Simulation summary

r²SCAN+rVV10 run on CoTa [P6₃/mmc, no. 194], neutral point defect Co_Ta (16-fold site), 36-atom simulation cell finished: DOS within ~0.4 eV of EF = 1.066 states/eV per atom
GGA-PBEsol run on Al₄Ag [I4/mmm, no. 139] (remark: doubtful) finished: DOS within ~0.4 eV of EF = 0.341 states/eV per atom
GGA-PBEsol run on L12 Pt3Ag [Pm-3m], Ni substituting for Ag, 1 in 8 finished: DOS within ~0.4 eV of EF = 1.006 states/eV per atom
vdW-DF-cx run on Sn₂CrHf₆ [P6̄2m, no. 189] finished: DOS within ~0.4 eV of EF = 0.877 states/eV per atom
r²SCAN+SOC run on AgLaMgSi₂ [I4̄m2, no. 119], neutral point defect Ag_La, 25-atom simulation cell finished: DOS within ~0.4 eV of EF = 0.289 states/eV per atom
optPBE-vdW run on GaRuZrSc [P4mm, no. 99] finished: DOS within ~0.4 eV of EF = 0.439 states/eV per atom
GGA-PBEsol run on Ga₅RhSc [P4/mmm, no. 123], point defect Au_Rh, substitution level 1/4 finished: DOS within ~0.4 eV of EF = 0.320 states/eV per atom
HISS run on VTi₂Ge₂ [P4/mbm, no. 127], neutral point defect Ge_V, 30-atom simulation cell finished: DOS within ~0.4 eV of EF = 0.356 states/eV per atom
GGA-PBEsol run on Al₄Ni₃Ru₃Nb₂ [P1, no. 1], neutral point defect V_Al (next to 5 Al, 1 Nb, 4 Ni and 4 Ru), 36-atom simulation cell (remark: doubtful: it relaxed to a cell whose proportions differ from the given one's by over 8%) finished: DOS within ~0.4 eV of EF = 0.540 states/eV per atom
r²SCAN run on Pd₉Zr₂Ca [P4/mmm, no. 123], point defect Mo_Zr, substitution level 1/4 finished: DOS within ~0.4 eV of EF = 0.313 states/eV per atom
r²SCAN run on InIr₂Mg [Fm3̄m, no. 225], neutral point defect Mg_In, 32-atom simulation cell finished: DOS within ~0.4 eV of EF = 0.370 states/eV per atom
rVV10 run on SnVS₄ [P2/c, no. 13], neutral point defect S_Sn, 24-atom simulation cell finished: DOS within ~0.4 eV of EF = 0.471 states/eV per atom, spin polarization near EF = 28.51 %, M_tot per cell = 2.194 Bohr magnetons, largest atomic spin magnetic moment = 1.024 Bohr magnetons